## Ag2CdSiS3Se (space group Cm), (010) surface, 15.7 Å film
DFT (PBEsol) results
surface energy: 0.41 J/m²

## Cd2HgS3(100) surface (space group No. 36), film 18.6 angstroms in thickness
PBEsol+D3 results
remark: doubtful: it includes the strain energy of another functional's geometry
surface energy: 0.57 J/m²

## TlInF3(010) surface (space group No. 12), film 8.7 angstroms in thickness
r2SCAN+SOC results
remark: doubtful: it includes the strain energy of another functional's geometry
surface energy: 0.31 J/m²

## PtNiGe2 (space group P21/m), (010) surface, 5.4 Å film
DFT (PBEsol) results
surface energy: 1.52 J/m²

## Sr4CaTe5 (space group I4/mmm), (110) surface, 6.6 Å film
HSE06 hybrid DFT results
surface energy: 0.28 J/m²

## wurtzite-stannite Ag2ZnGeS4(010) surface, film 13.9 angstroms in thickness
HSE03 results
remark: doubtful: it includes the strain energy of another functional's geometry
surface energy: 0.18 J/m²

## BaSr4Zn(110) surface (space group No. 123), film 8.5 angstroms in thickness
DFT (PBEsol) results
surface energy: 0.41 J/m²

## V3Al(110) surface (space group No. 123), film 6.5 angstroms in thickness
HSE06 hybrid DFT results
remark: doubtful: it includes the strain energy of another functional's geometry
surface energy: 2.63 J/m²

## NaHClBr (space group Cm), (010) surface, 6.6 Å film
PET-OMAD-S (machine-learned potential) results
surface energy: 0.13 J/m²

## TaPt5 (space group C2/m), (010) surface, 7.8 Å film
HSE06 hybrid DFT results
remark: doubtful: it includes the strain energy of another functional's geometry
surface energy: 2.43 J/m²

## CsHg2GaSe4 (space group I222), (001) surface, 13.7 Å film
DFT-LDA results
remark: doubtful: it includes the strain energy of another functional's geometry
surface energy: 0.25 J/m²

## BaMg2Bi2(101) surface (space group No. 139), film 8.8 angstroms in thickness
AM05 results
remark: doubtful: it includes the strain energy of another functional's geometry
surface energy: 0.50 J/m²

## InSn2Se4(110) surface (space group No. 122), film 7.0 angstroms in thickness
HSE06 hybrid DFT results
remark: doubtful: it includes the strain energy of another functional's geometry
surface energy: 0.26 J/m²

## cesium dibromoiodide (CsIBr2) (space group No. 166), (10-10)-oriented surface, film 3.7 angstroms in thickness
r2SCAN+D4+SOC results
remark: doubtful: it includes the strain energy of another functional's geometry
surface energy: 0.13 J/m²

## SrHfIr2Al(100) surface (space group No. 119), film 12.7 angstroms in thickness
r2SCAN meta-GGA results
surface energy: 1.46 J/m²

## SrCuS2(001) surface (space group No. 63), film 9.0 angstroms in thickness
DFT (PBEsol) results
surface energy: 0.60 J/m²

## BaPd2GaSb(100) surface (space group No. 129), film 4.6 angstroms in thickness
PET-OMAD-S (machine-learned potential) results
surface energy: 0.66 J/m²

## beta-CsBiS2(001) surface (space group No. 14), film 10.8 angstroms in thickness
PBEsol+D3(BJ) results
remark: doubtful: it includes the strain energy of another functional's geometry
surface energy: 0.44 J/m²

## ZnSnSbBi(11-20) surface (space group No. 160), film 4.5 angstroms in thickness
r2SCAN meta-GGA results
surface energy: 0.36 J/m²

## La3Mn2N5(010) surface (space group No. 71), film 3.7 angstroms in thickness
HSE06 hybrid DFT results
remark: not the ground state; doubtful: it includes the strain energy of another functional's geometry
surface energy: 1.03 J/m²

## MgRhCoSi(110) surface (space group No. 216), film 8.2 angstroms in thickness
MACE-MPA-0 (machine-learned potential) results
surface energy: 1.33 J/m²

## Sc6Ir5Pt(010) surface (space group No. 65), film 6.6 angstroms in thickness
HISS results
remark: doubtful: it includes the strain energy of another functional's geometry
surface energy: 2.24 J/m²

## Al2SiS(110) surface (space group No. 122), film 3.9 angstroms in thickness
HSE06 hybrid DFT results
surface energy: 0.60 J/m²

## AuCuZn2(100) surface (space group No. 59), film 11.0 angstroms in thickness
DFT-LDA results
remark: doubtful: it includes the strain energy of another functional's geometry
surface energy: 1.27 J/m²